Calculations on TiRu3P2 (Pmc21) with LDA yield a DOS within ~0.4 eV of E_F of 0.476 states/eV per atom.

Calculations on an iridium atom occupying a rhodium lattice site (IrRh) (14-fold site) in Ga4Rh3 (R-3m, #166) (substituted fraction x = 1/12) with GGA-PBEsol yield a DOS within ~0.4 eV of E_F of 0.438 states/eV per atom.

With HISS, we obtain for Cl substituting for C in Ni3C (R-3c) (1 in 8) (remark: doubtful: the average over energy may be far from the value at the Fermi level itself, and can even change the other way) a DOS within ~0.4 eV of E_F of 0.310 states/eV per atom.

Calculations on ZnNi2Mn (Fm-3m, #225) with SOGGA yield a DOS within ~0.4 eV of E_F of 0.606 states/eV per atom, a spin polarisation near the Fermi level of -22.46 % and a maximum local spin moment of 3.338 μB.

Calculations on a neutral interstitial oxygen atom (O_i) in Pt7Mn (I4/mmm, #139) (32-atom supercell) with GGA-PBEsol yield a DOS within ~0.4 eV of E_F of 1.041 states/eV per atom, a spin polarisation near the Fermi level of 0.88 % and a maximum local spin moment of 3.810 μB.

With r²SCAN, we obtain for a germanium atom occupying an indium lattice site (GeIn) in InSc3O2 (Pmmn, #59) (substituted fraction x = 1/4) a DOS within ~0.4 eV of E_F of 0.356 states/eV per atom.

With GGA-PBEsol, we obtain for a phosphorus atom occupying an arsenic lattice site (PAs) in Sc3AsS2 (C2/m, #12) (substituted fraction x = 1/5) a DOS within ~0.4 eV of E_F of 0.430 states/eV per atom.

With rev-vdW-DF2, we obtain for PtSeTe (P-3m1) a DOS within ~0.4 eV of E_F of 0.360 states/eV per atom.

Calculations on a neutral iridium-site vacancy (VIr) (14-fold site) in Ir3Ta2Mg2 (R-3m, #166) (28-atom supercell) with GGA-PBEsol yield a DOS within ~0.4 eV of E_F of 0.453 states/eV per atom.

With GGA-PBEsol, we obtain for MgLaPt (P4/nmm) a DOS within ~0.4 eV of E_F of 0.673 states/eV per atom.

Calculations on Si substituting for Ge in V6SnGe (Pm-3) (1 in 4) with r²SCAN yield a DOS within ~0.4 eV of E_F of 1.225 states/eV per atom.

Calculations on Bi5SnIn2Ni4 (P-42m, #111) with BEEF-vdW yield a DOS within ~0.4 eV of E_F of 0.559 states/eV per atom.

Calculations on a neutral O interstitial in RuTlTeO6 (P312) (27-atom cell) with HSE yield a DOS within ~0.4 eV of E_F of 0.084 states/eV per atom, a spin polarisation near the Fermi level of -55.75 %, a net spin magnetisation per cell of 3.29 μB and a maximum local spin moment of 1.456 μB.

With TASK, we obtain for a lead atom occupying a silver lattice site (PbAg) in Ag6SrBa2 (P6/mmm, #191) (8.33% Pb doping) a DOS within ~0.4 eV of E_F of 0.408 states/eV per atom.

Calculations on CoIrV (P6_3/mmc, #194) with r²SCAN+SOC yield a DOS within ~0.4 eV of E_F of 0.701 states/eV per atom.

Calculations on SnPdTeSe3 (P2_1, #4) with GGA-PBEsol yield a DOS within ~0.4 eV of E_F of 0.309 states/eV per atom.

Calculations on a calcium atom occupying an yttrium lattice site (CaY) (17-fold site) in Ga8Ag3Y3 (C2/m, #12) (substituted fraction x = 1/6) with r²SCAN+SOC yield a DOS within ~0.4 eV of E_F of 0.222 states/eV per atom.

Calculations on Al3Pd4La (C2/m, #12) with WC yield a DOS within ~0.4 eV of E_F of 0.482 states/eV per atom.

With GGA-PBEsol, we obtain for a neutral hafnium-site vacancy (VHf) in IrCr3Hf2 (P6_3/mmc, #194) (36-atom supercell) a DOS within ~0.4 eV of E_F of 0.962 states/eV per atom.

Calculations on an iron atom occupying a cobalt lattice site (FeCo) in Co2Ta9S6 (P-62m, #189) (substituted fraction x = 1/4) with HISS yield a DOS within ~0.4 eV of E_F of 0.339 states/eV per atom.

With r²SCAN+D3(BJ)-ATM, we obtain for Pt3SnZrSe10 (P3m1, #156) a DOS within ~0.4 eV of E_F of 0.122 states/eV per atom.

Calculations on a sulfur atom occupying an oxygen lattice site (SO) (site 4 of 9) in Zr4YO9 (P1, #1) (5.56% S doping) with GGA-PBEsol (remark: doubtful: the average over energy may be far from the value at the Fermi level itself, and can even change the other way) yield a DOS within ~0.4 eV of E_F of 0.286 states/eV per atom.

Calculations on Zr4SiC2 (Cmcm) with vdW-DF3-opt2 yield a DOS within ~0.4 eV of E_F of 0.501 states/eV per atom.

Calculations on Ag3Pt3Te8 (R-3m, #166) with r²SCAN+SOC yield a DOS within ~0.4 eV of E_F of 0.515 states/eV per atom.